According to HSE06 ΔSCF on r2SCAN+rVV10 geometries, a Ru atom (bonded to 4 O) of intact adsorbed RuO4 on monoclinic HfO2(-111) fluorinated to 18.3 F atoms/nm² (coverage 0.76 per nm²) (remark: its lab check passed, but had no case like this; the surface is metastable, as it has a lower form; its calibration, in a metal, may not carry over; a bond of the surface opens; less sure, as electrons probably drifted into a level that the hole pulls down; functionals disagree widely; less sure for a transition metal in a compound) has an EB(Ru 3d5/2) (adsorbate-free surface E_vac = 0, calibrated to one experimental line) of 296.03 eV.

According to r2SCAN + a Boltzmann size-effect model, B19 AuCd ((001) top surface, current in that plane and perpendicular to [010], single crystal with fully diffuse surfaces) (remark: not checked against measurements; its bulk resistivity comes from a calculation that missed its lab check) has a square-wire resistivity at 295 K and 5 nm linewidth of 26.0 μΩ-cm, a square-wire resistivity at 295 K and 10 nm linewidth of 16.1 μΩ-cm and a square-wire resistivity at 295 K and 20 nm linewidth of 11.2 μΩ-cm.

According to DFT (PBEsol), the band of the antisymmetric C-H stretch of CH2 bonded to C and Si (mixed with the antisymmetric C-H stretch of CH2 bonded to two C; one mode per cell) at the reacting site after the step Si-H* + Si(nPr)Cl3 → Si-Si(nPr)Cl2* + HCl on H-terminated Si(100)-(2×1) (one H per dimer atom) (1.2 nm² cell) (remark: not checked against measurements; the product may have lower forms) has an infrared intensity per cell for polarization perpendicular to the surface of 0.6 km/mol.

According to scalar-relativistic CCSD(T), a pair of neutral Li atoms in vacuum (lowest electronic state found, head-on collision, by centre-of-mass energy) (remark: not checked against measurements; less sure, as one determinant describes the pair poorly) has a r_min at 3 eV of 1.247 Å and a r_min at 10 eV of 0.842 Å.

At the DFT (r2SCAN) level, a substitutional fluorine impurity (F_O) in amorphous InGaZnO4 prepared by melt quenching at 3 K/ps (at an O site originally bonded to Ga at 1.84 Å, In at 2.06 Å, In at 2.12 Å) (remark: a learned potential made the glass; not checked against measurements; one site in one model; in a larger cell the conduction band may take its electrons) shows an E_CBM - E(+/-) of -1.01 eV.

According to RPBE//rev-vdW-DF2, CH3C(O)CHCCH2(ads) → CH3CCHCCH2(ads) + O(ads) on Si-terminated PtSi(011) (axes b < a < c) has a reaction barrier measured from the adsorbed reactant of 1.56 eV and a transition-state energy referenced to the vapour-phase reactant of -0.71 eV.

At the optB88-vdW//rev-vdW-DF2 level, the reaction SiH4* → SiH3* + H* on Si-terminated ZrSi2(021) (axes c < a < b) (remark: the same calculation in rev-vdW-DF2 missed its lab check; DFT didn't follow the whole path) shows a reaction barrier measured from the adsorbed reactant of 0.22 eV and a transition-state energy referenced to the vapour-phase reactant of -0.14 eV.

According to HSE06 ΔSCF on r2SCAN+rVV10 geometries, a C atom (in C3H7Cl2Si; bonded to 3 H and C) of the adsorbed product of the step O-H* + Si(nPr)Cl3 → O-Si(nPr)Cl2* + HCl on α-cristobalite SiO2(101) with 4.9 single silanols per nm² (coverage 0.61 per nm²) (remark: not checked against measurements; the product may have lower forms) has a core-level C 1s binding-energy shift (relative to C bonded to 3 H and C in gaseous Si(nPr)Cl3) of -0.64 eV.

According to rev-vdW-DF2, AlH2(CH3CH(CH3)O) adsorbed on Al-terminated γ-TiAl(110) (remark: some starts fell apart, so it may be short-lived) has a shortest bond between an Al atom of the adsorbate and an Al atom of the surface of 2.66 Å, a minimum adsorbate–surface Al–Ti distance of 2.83 Å, a minimum adsorbate–surface O–Al distance of 1.87 Å, a minimum adsorbate–surface H–Al distance of 1.75 Å, a carbon–carbon bond length in the adsorbate of 1.52 Å and a d_Al–O of the adsorbed species of 1.86 Å.

At the ωB97M-V//ωB97X-D3(BJ) level, gaseous SnMe2Cl2 (name: dichlorodimethyltin) shows a C 2p component of the MO emptied upon vertical ionization of 48 %, a Cl 3p component of the MO emptied upon vertical ionization of 39 %, a Sn 5p component of the MO emptied upon vertical ionization of 5 % and a r_rms (ionized orbital, vertical ionization) of 2.3 Å.

At the optB88-vdW//rev-vdW-DF2 level, adsorbed CH3I on Mo(321) (remark: the same calculation in rev-vdW-DF2 missed its lab check) shows an E_ads (negative if bound) of -1.31 eV and a formation energy w.r.t. CH4(g) + HI(g) + H2(g) of -0.68 eV.

At the CCSD(T)//ωB97X-D3(BJ) level, the gas-phase dissociative ionization e⁻ + BHEt2 → BEt2 + H⁺ + 2 e⁻ (remark: not checked against measurements) shows a reaction threshold energy from thermochemistry at 0 K of 18.01 eV.

At the harmonic transition-state theory on optB88-vdW//rev-vdW-DF2 level, Ni adatom formation via Ni(CH3C(O)CHC(CH2)O)* → Ni* + CH3C(O)CHC(CH2)O* on the Si-terminated (111) face of NiSi2 (remark: the same calculation in rev-vdW-DF2 missed its lab check on barriers; the saddle has no imaginary mode on a rigid slab; the surface itself rearranges; the barrier may be too low, as DFT didn't follow the whole path; an earlier saddle may be higher) shows a log10 of the rate constant of the forward reaction in s⁻¹ at 200 °C of 2.6, a log10 of the rate constant of the forward reaction in s⁻¹ at 300 °C of 4.2, a log10 of the rate constant of the forward reaction in s⁻¹ at 400 °C of 5.4 and a log10 of the reverse reaction rate per site in s⁻¹ at unit coverages and 300 °C of 5.2.

At the HSE06 on r2SCAN+rVV10 geometries level, Hf0.5Zr0.5O2:Gd (12.5 cat%) in the monoclinic P21/c phase with compensating V_O on 3.12% of sites (clamped to the polar phase's (001) plane at 0% biaxial strain, in its own lowest orientation, one quasi-random Hf14Zr14Gd4O62 cell) (remark: not checked against measurements; 4f levels left out) shows a calculated electronic band gap (counting any defect levels) of 5.21 eV.

At the harmonic free energies on rev-vdW-DF2 level, an adlayer of atomic O on Ni(111) (0.85 nm² cell) (remark: not checked against measurements; rough, and ignores reactions) shows an equilibrium surface coverage at 400 °C under 10 Pa of O2 of 9.4 per nm².

According to r2SCAN+rVV10, an isolated slab with 12 metal-atom layers built from bulk ferroelectric Pca21 Hf0.5Zr0.5O2 in the (011) orientation (polar axis c, Hf and Zr in alternate planes, 1×2 cell, with 1 × (O²⁻ added on the positive face and O²⁻ taken off on the negative face) per 75 Å² cell) (remark: not checked against measurements) has a mean bond length in cation plane 7 from the P+ surface of 2.140 Å, a mean bond length in cation plane 8 from the P+ surface of 2.140 Å, a mean bond length in cation plane 9 from the P+ surface of 2.139 Å, a mean bond length in cation plane 10 from the P+ surface of 2.135 Å, a mean bond length in cation plane 11 from the P+ surface of 2.130 Å and a mean bond length in cation plane 12 from the P+ surface of 2.065 Å.

According to PBE0-D3(BJ), the gas-phase reaction TiCp(OH)3 → TiCp(OH)2 + OH (remark: not checked against measurements) has a DH_298 (bond dissociation enthalpy) of 376.0 kJ/mol and an entropy of reaction, ΔS_rxn (T = 298 K, P = 1 bar) of 156 J/(mol K).

According to transition-state theory on r2SCAN+rVV10, the reaction Hf(NMe2)4 → Hf(NMe2)3* + NMe2* (Hf(NMe2)4 = tetrakis(dimethylamido)hafnium) at a full inhibitor layer of butanethiol (bound by BuSH → C4H9S* + ½ H2; 6.1 per nm²) on bare Co(0001) (1.47 nm² cell, gas at 10 Pa) (remark: not checked against measurements; a structure isn't fully relaxed; a surface atom is drawn up, over an unknown barrier; an inhibitor lifts off the surface, over an unknown barrier; from a constrained structure, not a true saddle; includes a rearrangement of the surface; the final products' energy is unknown; the inhibitors move aside, over an unknown barrier; with estimated vibrations) has a lg(r_net / s⁻¹) per site, competing pathways excluded, T = 150 °C of -53.3, a lg(r_net / s⁻¹) per site, competing pathways excluded, T = 250 °C of -44.2 and a lg(r_net / s⁻¹) per site, competing pathways excluded, T = 350 °C of -37.9.

At the B2GP-PLYP-D3(BJ)//ωB97X-D3(BJ) level, the gas-phase dissociative ionization e⁻ + SnH3Ph → SnH2Ph + H⁺ + 2 e⁻ (remark: not checked against measurements) shows a reaction threshold energy from thermochemistry at 0 K of 16.68 eV.

According to HISS, the (P_C + Va_Si) complex in 4H-SiC (on the hexagonal site of Si and the quasi-cubic site of C, net spin 0 μB at charge -1 and 1 μB at charge -2, in a metastable form at charge -2) (remark: the same atoms are lower as another defect) has a ΔQ (-1/-2) of 3.35 amu^½ Å and a largest shift in atomic position between the relaxed -1 and -2 charge states of 0.46 Å.

According to scalar-relativistic MP2, a pair of neutral Si and Se atoms in vacuum (lowest electronic state found, head-on collision, by centre-of-mass energy) (remark: not checked against measurements) has a r_min at 1 eV of 1.567 Å, a r_min at 3 eV of 1.521 Å, a r_min at 10 eV of 1.407 Å, a r_min at 30 eV of 1.224 Å, a r_min at 100 eV of 0.949 Å and a r_min at 300 eV of 0.710 Å.

At the harmonic transition-state theory on r2SCAN+rVV10//rev-vdW-DF2 level, CN* → C* + N* on Ni/Si-terminated NiSi(111) (remark: the same calculation in rev-vdW-DF2 missed its lab check on barriers) shows a log10 of the rate constant of the forward reaction in s⁻¹ at 200 °C of -2.4, a log10 of the rate constant of the forward reaction in s⁻¹ at 300 °C of 0.0 and a log10 of the rate constant of the forward reaction in s⁻¹ at 400 °C of 1.6.

At the LAK on r2SCAN geometries level, an O atom (neighbours Zn at 1.96 Å (which has 3 O), In at 2.10 Å (6 O), Zn at 2.10 Å (5 O), In at 2.21 Å (5 O); 3.01 Å from the defect) at an O vacancy (charge +1; the missing O was bonded to 2 In and 2 Zn; nearest metals Zn at 1.7 Å, In at 2.1 Å, In at 2.2 Å, Zn at 2.9 Å and Zn at 3.4 Å) in a-InGaZnO (In:Ga:Zn = 5:1:3) (remark: a learned potential made the glass; the structure isn't a minimum in HSE06; it may ionize in a larger cell; this form is never the stable one in HSE06) shows a s contribution to the local spin moment in the PAW sphere of 0.005 electrons and a p-projected spin density integrated over the atomic PAW sphere of 0.040 electrons.

According to r2SCAN+rVV10, the reaction P-O + H2O → P-OH + H-O of one molecule with one P-O bond in phosphosilicate glass with one P to eight Si (modelled as Si32P4O74) (at one 1.59 Å bond picked as typical, with the attacked P bonded to 4 O, and the leaving O to 2 P at an angle of 133° to the bond, before the molecule comes) (remark: the glass is a bond-switching model) has a partial charge of the attacked phosphorus from Bader analysis of 3.78 e and a net Bader charge on the departing O of -1.57 e.

At the scalar-relativistic r2SCAN level, a pair of neutral Rb and Tc atoms in vacuum (lowest electronic state found, positive if the Tc end is positive) shows a dipole moment at R = 2.4 Å of -6.18 D, a dipole moment at R = 2.6 Å of -6.16 D and a dipole moment at R = 2.8 Å of -6.24 D.

According to harmonic transition-state theory on RPBE//rev-vdW-DF2, the reaction Ir(acac)3* → Ir(CH3C(O)CC(CH3)O)(acac)2* + H* on Ir(111) precovered with 15.5 Si per nm² (1.61 nm² cell, acac: acetylacetonate) (remark: the reactant is unbound in this method, so this means little) has a log10 of the rate constant of the forward reaction in s⁻¹ at 200 °C of -16.5, a log10 of the rate constant of the forward reaction in s⁻¹ at 300 °C of -11.8 and a log10 of the rate constant of the forward reaction in s⁻¹ at 400 °C of -8.5.

At the transition-state theory on ωB97M(2)//PBE0-D3(BJ) level, the gas-phase reaction In(NEt2)3 + NH3 → In(NH2)(NEt2)2 + HNEt2 (remark: not checked against measurements; the saddle lies below the separated products; the reactants first form a complex; the barrier from the reactants' complex may be much higher) shows a log10 k_eff (s⁻¹) per molecule at 100 Pa co-reactant pressure and 200 °C of 3.6, a log10 k_eff (s⁻¹) per molecule at 100 Pa co-reactant pressure and 300 °C of 3.3 and a log10 k_eff (s⁻¹) per molecule at 100 Pa co-reactant pressure and 400 °C of 3.1.

According to HSE06 on r2SCAN geometries, an O atom (bonded to 1 In, 1 Ga and 1 Zn at 1.83 to 2.13 Å) in a-InGaZnO (In:Ga:Zn = 1:1:2) (defect-free, quenched sample 5) (remark: such values missed their lab check; a learned potential made the glass) has a ¹⁷O quadrupole coupling C_Q (eQV_zz/h) of 5.61 MHz.

At the hybrid DFT (HSE06) level, one F atom replacing one O atom in amorphous In-Ga-Zn oxide (In:Ga:Zn atomic ratio 2:2:1) (at an O site originally bonded to In at 2.05 Å, In at 2.07 Å, In at 2.14 Å) (remark: a learned potential made the glass; not checked against measurements; one site in one model; includes a lasting rearrangement of the glass) shows an E_CBM - E(+/-) of -0.86 eV.

According to rev-vdW-DF2 + harmonic transition-state theory, hydrogen outdiffusion at the copper (111) surface (2.0 H atoms/nm², from its most stable site 2.15 to 4.3 Å deep to that up to 2.15 Å deep, no tunneling) has a rate constant at 200 °C expressed as log₁₀(k/s⁻¹) of 8.7, a rate constant at 300 °C expressed as log₁₀(k/s⁻¹) of 9.4 and a rate constant at 400 °C expressed as log₁₀(k/s⁻¹) of 9.9.

At the ωB97M-V//ωB97X-D3(BJ) level, gaseous BiH (name: bismuth monohydride) shows a cation energy change on optimisation from the neutral molecule's geometry of 0.00 eV and an energy of the relaxed anion relative to the anion at the neutral geometry of 0.00 eV.

According to PBEsol ΔSCF on HSE06 geometries, an O atom (bonded to 3 Hf at 2.03 to 2.16 Å; 5.8 Å into the orthorhombic HfO2 from the interface) in a stack of orthorhombic HfO2(100) on amorphous Al2O3 (remark: atoms' shifts narrowly missed their lab check; one small model of the interface) has an O 1s core-level shift relative to the mean binding energy inside orthorhombic HfO2 of -0.19 eV, an initial-state part of the O 1s shift (relative to the mean line inside the orthorhombic HfO2) of -0.18 eV and a final-state (screening) part of the O 1s shift (relative to the mean line inside the orthorhombic HfO2) of -0.01 eV.